Q: What does HSE06 give for U2Mo (I4/mmm)?
A: The mean density of states in a window of roughly ±0.2 eV centred on E_F is 1.476 states/eV per atom and the mean carrier speed at the Fermi energy is 3.120 10⁵ m/s.

Q: What does r2SCAN give for trigonal CaS2 (P-3m1, trigonal)?
A: The mean density of states in a window of roughly ±0.2 eV centred on E_F is 1.085 states/eV per atom and the mean carrier speed at the Fermi energy is 2.585 10⁵ m/s.

Task: estimate the vdW-DF-cx result for tetragonal Sr2FeTaO6 (P4/mmm, tetragonal).
Answer: mean density of states in a window of roughly ±0.2 eV centred on E_F 0.270 states/eV per atom, spin polarisation of the electronic states near the Fermi level -43.62 % and maximum site-projected spin moment 3.150 Bohr magnetons

Task: estimate the HSE06 result for orthorhombic Y3ZrAs4 (Cmmm, orthorhombic).
Answer: mean density of states in a window of roughly ±0.2 eV centred on E_F 0.212 states/eV per atom